{"compound": "5-layer stack of WSe2 in AbA BcB AbA BaB CbC stacking", "system": "sites labeled bottom to top, uppercase for anions and lowercase for cations", "method": "rev-vdW-DF2", "remark": "not checked against measurements", "lattice constant (fixed at the lone layer's) [Å]": 3.299, "interlayer binding energy (per interface) [meV/Å²]": 22.64, "electrostatic potential step (vacuum above minus below) [mV]": 53.3, "out-of-plane 2D polarization (positive upward) [pC/m]": 0.472}
{"compound": "a 5-layer stack of MoS2 in AbA BcB AbA BaB CbC stacking", "system": "sites lettered from the bottom, anions in capitals", "method": "rev-vdW-DF2", "remark": "not checked against measurements", "lattice constant (fixed at the lone layer's) [Å]": 3.163, "interlayer binding energy (per interface) [meV/Å²]": 22.69, "electrostatic potential step (vacuum above minus below) [mV]": 63.0, "out-of-plane 2D polarization (positive upward) [pC/m]": 0.558}